DD-PBE0 on HSE06 geometries predicts that a vacancy of Si next to interstitial O in β-Si3N4 in P63/m (charge -3, spin 1/2, about Cs symmetry, nucleus: Si with 4 N at 1.72 to 1.74 Å, 4.1 Å from the atom with the most spin, mean of 2 alike) has a N↑ − N↓ in the atom's Voronoi cell of 0.001 electrons.